Computed values

Within r2SCAN, LiLa<sub>2</sub>CuO<sub>2</sub>Se<sub>2</sub> (space group P-4m2) is found to have a hole effective mass m<sub>h</sub>* harmonically averaged over directions of 0.724 m_e.

PNSe (space group I2<sub>1</sub>2<sub>1</sub>2<sub>1</sub>) was studied in r2SCAN, where its hole effective mass m<sub>h</sub>* harmonically averaged over directions equals 0.910 m_e.

YSc<sub>2</sub>In<sub>3</sub>N<sub>6</sub> (space group P3m1) was studied in PBEsol, where its hole effective mass m<sub>h</sub>* harmonically averaged over directions equals 0.410 m_e, its G<sub>Hill</sub> equals 107.8 GPa, its Young's modulus E in the Hill approximation equals 271.2 GPa, its stiffness matrix element C11 equals 358.4 GPa and its stiffness matrix element C12 equals 112.0 GPa.

Cd2Al2O5 (space group Ima2) was studied in r2SCAN+D3(BJ) (remark: doubtful), where its hole effective mass m<sub>h</sub>* harmonically averaged over directions equals 2.141 m_e.